Calculated properties

DFT-r2SCAN predicts that URuGe (space group Pnma) has a calculated band gap E_g of 0.00 eV.
PBE0 predicts that LaBiMn2O6 (space group R3) has a calculated band gap E_g of 2.20 eV.
r2SCAN+rVV10 gives Hg3SnF6 (space group C2/m) a calculated band gap E_g of 2.23 eV.
r2SCAN+rVV10 gives Hg9O (space group R-3m) a calculated band gap E_g of 0.00 eV.
DFT-HSE06 predicts that Cs2TeSeS (space group P21) has a calculated band gap E_g of 1.84 eV.
r2SCAN+U gives Na5Cr(PO4)2F2 (space group P-3) a calculated band gap E_g of 3.65 eV.
DFT-HSE06 predicts that LiSr2AlSi2 (space group Pmc21) has a calculated band gap E_g of 0.00 eV.
DFT-r2SCAN predicts that CaIn2Sn2 (space group Cmmm) has a calculated band gap E_g of 0.00 eV.